Calculated properties

Zr2SnPtS8 (C2/m), nanosheet, 1 layer
functional: LDA
remark: doubtful
hole mass (harmonic mean over directions): 0.564 m_e

ordered Ge1.5Si1.5N4 (R3), In replacing Ge, 1 in 6
functional: PBE
substitution energy: 2.5 eV